Crystal  Symmetry  Case  Theory  Ionization potential [eV]
LiBaAgSiTe4  I-4  (100) surface  r²SCAN+rVV10  5.29
ordered W0.5Mo0.5O3  #14  (001)-oriented surface  r²SCAN+U  8.06
Ca3Ta2O8  #88  (211)-oriented surface  r2SCAN meta-GGA  5.88
thortveitite-type Sc2Ge2O7  #12  (110)-oriented surface  r2SCAN meta-GGA  7.68